First-principles data

| crystal | case | functional | remark | bond length B-Si (the shortest at the defect, 64-site cell, one k-point) [Å] |
|---|---|---|---|---|
| diamond cubic Si | boron–chromium complex (B_{Si}–Crᵢ), 0 charge state, C_3v configuration | HSE06 at r2SCAN's lattice | further local modes may be missing | 2.065 |